* monoclinic yttrium ruthenium fluoride (YRuF6) (C2/m): r2SCAN (remark: has imaginary modes) most imaginary phonon frequency -27 cm-1, highest phonon frequency 642 cm-1
* tetragonal barium zirconium selenide (Ba2ZrSe4) (I4/mmm): r²SCAN+rVV10 (remark: has imaginary modes) most imaginary phonon frequency -32 cm-1, highest phonon frequency 307 cm-1, highest longitudinal phonon frequency at gamma 307 cm-1
* triclinic gold zirconium fluoride (AuZrF6) (P-1): r²SCAN+rVV10 (remark: has imaginary modes) most imaginary phonon frequency -26 cm-1, highest phonon frequency 653 cm-1, highest longitudinal phonon frequency at gamma 653 cm-1
* δ-TaN: r2SCAN (remark: has imaginary modes) most imaginary phonon frequency -313 cm-1, highest phonon frequency 597 cm-1